transition-state theory on r2SCAN+rVV10 gives (dimethylamino)dimethyl(octyl)silane adsorbed on a-SiO2 (4.1 OH/nm²) (2.90 nm² supercell, gas pressure 10 Pa) (remark: not checked against measurements; crowded by its periodic images; one patch of a glass that a learned potential made; the slab has a lower form) a log10 θ_eq of the intact molecule at 250 °C, neglecting reactions of -3.5.